Simulation summary

We ran r2SCAN on a carbon interstitial (C_i) in monoclinic HfO2 (P21/c, no. 14) (net magnetization 0 μB (q = 0), 1 μB (q = -1), metastable geometry for q = 0) (remark: one charge is never the lowest (negative U); from an extrapolated curve; such barriers missed their lab check, and real ones can be far lower) and found that its classical capture barrier from the configuration-coordinate curves (electron capture at charge 0) is 0.01 eV.